First-principles data

[r2SCAN+rVV10] PbHfSe3 in Pnma, orthorhombic: magnetic moment = 0.00 μ_B/atom
[PBEsol] YNb3C3 in P1: magnetic moment = 0.00 μ_B/atom
[r2SCAN+U] TiSi2O5 in P1, triclinic (remark: the magnetic order is undecided): magnetic moment = 0.12 μ_B/atom
[r²SCAN] K2TlInO4 in R-3m, rhombohedral: magnetic moment = 0.00 μ_B/atom
[r2SCAN+U] BiZn23Fe3O30 in Cm, monoclinic: magnetic moment = 0.00 μ_B/atom
[r²SCAN] VMo2S4 in C2/m: magnetic moment = 0.00 μ_B/atom
[r²SCAN] VPd2 in Immm, orthorhombic: magnetic moment = 0.00 μ_B/atom
[r²SCAN] Fe4GaSb3 in P6_3/mmc, hexagonal (remark: the magnetic order is undecided): magnetic moment = 0.01 μ_B/atom
[r2SCAN+U] Fe2Ti6O15 in Pmm2: magnetic moment = 0.00 μ_B/atom
[r²SCAN] MgBe4C2HF in P6_3mc, hexagonal: magnetic moment = 0.00 μ_B/atom
[r²SCAN] NdHfAl2 in R3m, rhombohedral (remark: 4f moments left out): magnetic moment = 0.00 μ_B/atom
[r2SCAN+rVV10] V9Si8O23F4 in P-1: magnetic moment = 0.00 μ_B/atom